Computed values

EAM (force field) predicts that NiAg2Cu4 in I4mm (-4.5% biaxial strain in the (001) plane, other dimensions held) (remark: doubtful: it relaxed to a cell whose proportions differ from the given one's by over 8%) has a strain-induced change in total energy of 38.70 meV/atom and an average in-plane stress (σ_xx + σ_yy)/2 (tensile > 0) of -11.07 GPa.
PBE+D3(BJ) gives NbWMo2S8 in Imm2 an average volume per atom of 17.6 Å³ per atom.
DFT-LDA gives vanadium monoselenide in Cmcm a largest local spin magnetic moment μ_spin of 1.746 μ_B.
PET-OMat-S (machine-learned potential) predicts that F₄MgMn in Cmmm (remark: without LO-TO splitting) has a highest-frequency Γ mode without LO–TO splitting of 473 cm⁻¹.